First-principles data

Compound, Space group, Theory, Result
YV₆Sn₄Ge₂, P6/mmm, r2SCAN meta-GGA, Y 4d orbital occupancy per atom 2.3; Y 4d-band center vs. E_F (occupied states) -2.41 eV; V 3d orbital occupancy per atom 4.0; V 3d-band center vs. E_F (occupied states) -1.55 eV; Sn 5s orbital occupancy per atom 1.4; Sn 5s-band center vs. E_F (occupied states) -7.51 eV
TlBe₂(BO₃)F₂, R32, r2SCAN meta-GGA, Tl 6s orbital occupancy per atom 1.8; VBM-referenced center of mass of the occupied Tl 6s partial DOS -1.63 eV; Tl 6p orbital occupancy per atom 0.4; VBM-referenced center of mass of the occupied Tl 6p partial DOS -2.72 eV; B 2p orbital occupancy per atom 1.1; VBM-referenced center of mass of the occupied B 2p partial DOS -4.65 eV
CaAu2GaGe, P4/nmm, r2SCAN meta-GGA, Ge 4s orbital occupancy per atom 1.7; Ge 4s-band center vs. E_F (occupied states) -8.81 eV; Ge 4p orbital occupancy per atom 3.4; Ge 4p-band center vs. E_F (occupied states) -3.36 eV
NaBrO₂, P2₁/c, r2SCAN meta-GGA, Br 4p orbital occupancy per atom 3.6; VBM-referenced center of mass of the occupied Br 4p partial DOS -4.92 eV; O 2p orbital occupancy per atom 4.8; VBM-referenced center of mass of the occupied O 2p partial DOS -3.02 eV
LaCuAl₃, I4̄m2, r2SCAN meta-GGA, Al 3p orbital occupancy per atom 2.3; Al 3p-band center vs. E_F (occupied states) -2.83 eV
(NH4)2SnP4O13, P-1, r²SCAN+rVV10, Sn 5p orbital occupancy per atom 0.9; VBM-referenced center of mass of the occupied Sn 5p partial DOS -5.62 eV; P 3p orbital occupancy per atom 1.1; VBM-referenced center of mass of the occupied P 3p partial DOS -5.30 eV; O 2p orbital occupancy per atom 5.0; VBM-referenced center of mass of the occupied O 2p partial DOS -2.66 eV
NaLi₂NpBr₈, P1̄, r²SCAN+U, Np 6d orbital occupancy per atom 2.4; Np 5f orbital occupancy per atom 3.8; VBM-referenced center of mass of the occupied Np 5f partial DOS -1.59 eV; Br 4p orbital occupancy per atom 5.4; VBM-referenced center of mass of the occupied Br 4p partial DOS -1.43 eV
SrPd₇Sn₂P₂, C2/m, r2SCAN meta-GGA, P 3p orbital occupancy per atom 3.8; P 3p-band center vs. E_F (occupied states) -4.49 eV
(H₃O)I·2H₂O, Cc, r²SCAN+rVV10, O 2p orbital occupancy per atom 5.0; VBM-referenced center of mass of the occupied O 2p partial DOS -6.01 eV; H 1s orbital occupancy per atom 0.4; VBM-referenced center of mass of the occupied H 1s partial DOS -8.65 eV; I 5p orbital occupancy per atom 5.6; VBM-referenced center of mass of the occupied I 5p partial DOS -0.81 eV
Y₄PdSe₂S, P2/m, r2SCAN meta-GGA, Y 4d orbital occupancy per atom 2.1; Y 4d-band center vs. E_F (occupied states) -3.09 eV; Pd 4d orbital occupancy per atom 9.2; Pd 4d-band center vs. E_F (occupied states) -3.65 eV; Se 4p orbital occupancy per atom 4.6; Se 4p-band center vs. E_F (occupied states) -4.76 eV
NiSn₂F₆, C2/c, r²SCAN+U, F 2p orbital occupancy per atom 5.6; VBM-referenced center of mass of the occupied F 2p partial DOS -4.04 eV
C₁₄H₁₅ClCuN₂O₇, P1̄, r²SCAN+rVV10, N 2p orbital occupancy per atom 3.6; VBM-referenced center of mass of the occupied N 2p partial DOS -5.21 eV; H 1s orbital occupancy per atom 0.6; VBM-referenced center of mass of the occupied H 1s partial DOS -6.17 eV; Cu 3d orbital occupancy per atom 9.3; VBM-referenced center of mass of the occupied Cu 3d partial DOS -1.97 eV
BaLaCo₄P₄, P4/mmm, r2SCAN meta-GGA, Ba 5p orbital occupancy per atom 6.0; Ba 5p-band center vs. E_F (occupied states) -13.86 eV; La 5d orbital occupancy per atom 2.2; La 4f orbital occupancy per atom 0.2; La 4f-band center vs. E_F (occupied states) -2.01 eV; Co 3d orbital occupancy per atom 8.0
La2Co2Al, C2/c, r2SCAN meta-GGA, Al 3p orbital occupancy per atom 2.2; Al 3p-band center vs. E_F (occupied states) -2.07 eV
MnAlGe, Cm, r2SCAN meta-GGA, Ge 4p orbital occupancy per atom 2.9; Ge 4p-band center vs. E_F (occupied states) -4.45 eV
NbCoGa5, P4/mmm, r2SCAN meta-GGA, Nb 4d orbital occupancy per atom 4.5; Nb 4d-band center vs. E_F (occupied states) -3.06 eV; Co 3d orbital occupancy per atom 8.1; Co 3d-band center vs. E_F (occupied states) -2.15 eV; Ga 4s orbital occupancy per atom 1.0; Ga 4s-band center vs. E_F (occupied states) -7.46 eV